With HSE06, we obtain for one F atom replacing one O atom in amorphous In-Ga-Zn oxide (In:Ga:Zn atomic ratio 1:3:2) (mean over 3 sites with 1 In + 1 Ga + 1 Zn around the defect's anion, Fermi level at the conduction band minimum, against ½F2 and ½O2) (remark: a learned potential made the glass; not checked against measurements; some of its traps are shallow in r2SCAN, and may ionise in a larger cell) a charged-state formation energy (q = -1) of 0.20 eV.

With HSE06 (relaxed in HSE06), we obtain for O-site vacancy in the amorphous phase of In2O3 (mean across sites, EF at CBM, reservoir ½O2) (remark: a learned potential made the glass; not checked against measurements) a charged-state formation energy (q = +2) of 1.94 eV.

Calculations on one N atom replacing one O atom in amorphous In-Ga-Zn oxide (In:Ga:Zn atomic ratio 5:1:6) (O site with nearest neighbors before doping at 1.94, 1.97, 2.03 Å (Zn) and 2.10 Å (In), EC − EF = 0, energies referred to ½N2 and ½O2) with HSE06 (remark: a learned potential made the glass; not checked against measurements, and a related check on crystals missed; one site in one model) yield a charged-state formation energy (q = +1) of 5.35 eV and a charged-state formation energy (q = -1) of 4.54 eV.

Calculations on the O-site Cl dopant in a-Ga2O3 (O site, d(Ga–O) = 1.81, 1.87, 1.92 Å in the defect-free cell, EF = E_CBM, chemical potentials from ½Cl2 and ½O2) with HSE06 (remark: a learned potential made the glass; not checked against measurements; one site in one model) yield a charged-state formation energy (q = +1) of 4.77 eV and a charged-state formation energy (q = -1) of 4.69 eV.